Calculated properties

gas-phase protolysis Ir(MeCp)(chd) + HCl → Ir(chd)Cl + MeCpH, MeCpH: 1-methylcyclopentadiene, chd: 1,3-cyclohexadiene | ωB97X-D3(BJ) | reaction entropy at 298 K and 1 bar 53.6 J/(mol K) | zero-point contribution to the reaction enthalpy 7.8 kJ/mol
addition reaction OsO₄ + H₂ → OsO₂(OH)₂ in the gas phase | ωB97X-D3(BJ) | reaction entropy at 298 K and 1 bar -92.6 J/(mol K) | zero-point contribution to the reaction enthalpy 32.5 kJ/mol
the gas-phase oxidative addition RuCl4 + NH3 → RuH(NH2)Cl4 | ωB97X-D3(BJ) (remark: a ground state's spin is unsure; spin-contaminated; a species has a lower, rearranged form; a species is a high-lying triplet, not what would really form) | reaction entropy at 298 K and 1 bar -132.2 J/(mol K) | zero-point contribution to the reaction enthalpy -1.8 kJ/mol
gas-phase formation of CuI and SiH₂ClI from CuCl and SiH₂I₂ via ligand exchange | ωB97X-D3(BJ) | reaction entropy at 298 K and 1 bar 5.8 J/(mol K) | zero-point contribution to the reaction enthalpy 1.4 kJ/mol